| compound | space group | method | enthalpy of formation [eV per atom] |
|---|---|---|---|
| Ni3(PO4)(P2O7) | P21/c | r2SCAN+U | -2.0 |